V₃Mo₅N₈ in P2/m, no. 10, neutral Va_N center (site 3 of 4), 32-atom simulation cell | r²SCAN | average outward movement of the atoms coordinating the defect site: 0.030 Å | displacement d_max of the most displaced host atom: 0.174 Å
AuAl in P4/nmm, no. 129, neutral v_Al center, 32-atom simulation cell | r²SCAN | average outward movement of the atoms coordinating the defect site: -0.052 Å | displacement d_max of the most displaced host atom: 0.146 Å